MoWVSe6 [No. 8] was studied in r2SCAN+D3(BJ), where its mean Mo–neighbor distance (6 nearest neighbors) equals 2.532 Å and its mean W–neighbor distance (6 nearest neighbors) equals 2.526 Å.

Ti3MoS4Se2Te2 [No. 8] was studied in r2SCAN+D3(BJ), where its mean Mo–neighbor distance (6 nearest neighbors) equals 2.572 Å and its mean Ti–neighbor distance (6 nearest neighbors) equals 2.543 Å.

Within DFT-r2SCAN, Ta4MoWO12 [No. 12] is found to have a mean Mo–neighbor distance (6 nearest neighbors) of 2.141 Å and a mean W–neighbor distance (6 nearest neighbors) of 2.059 Å.

Within DFT-r2SCAN, Ti6VMoC6N2 [No. 6] is found to have a mean Mo–neighbor distance (6 nearest neighbors) of 2.152 Å and a mean V–neighbor distance (6 nearest neighbors) of 2.116 Å.

Within r2SCAN+D3(BJ), TiReMoS3Se3 [No. 8] is found to have a mean Mo–neighbor distance (6 nearest neighbors) of 2.483 Å and a mean Re–neighbor distance (6 nearest neighbors) of 2.454 Å.

TaMo2WSe8 [No. 25] was studied in r2SCAN+D3(BJ), where its mean Mo–neighbor distance (6 nearest neighbors) equals 2.538 Å.